DFT results

| Compound | Space group | Functional | Remark | Formation energy per atom [eV per atom] |
|---|---|---|---|---|
| tungsten aluminum germanide W2AlGe3 | Amm2, orthorhombic | r2SCAN+SOC | - | 0.05 |
| intermetallic LaY2Ag6Al6 | Fmmm, orthorhombic | HSE06 | - | -0.33 |
| scandium cobalt selenide Sc7Co2Se2 | Imm2, orthorhombic | LDA | doubtful: it includes the strain energy of another functional's geometry | -0.83 |
| BaNiO2 | Cmcm | PBEsol | - | -1.88 |
| intermetallic Zr4NiCu | I422, tetragonal | r²SCAN | - | -0.21 |
| NaAlPb2O6 | R3 | PBEsol | - | -1.60 |
| intermetallic Mg6In8Ga | R-3, rhombohedral | HSE06 | doubtful: it includes the strain energy of another functional's geometry | -0.03 |
| niobium carbide Nb3C | Pmmn, orthorhombic | LDA | doubtful: it includes the strain energy of another functional's geometry | -0.31 |
| Pb3STeSe | C2/m | r²SCAN | - | -0.60 |
| intermetallic Ti5Co | P6_3/mmc, hexagonal | SevenNet-l3i5 (machine-learned potential) | - | -0.09 |
| lutetium copper oxide Lu2Cu2O5 | C2/m, monoclinic | MACE-MPA-0 (machine-learned potential) | - | -2.35 |
| YLuGe2O7 | C2, monoclinic | AM05 | - | -2.52 |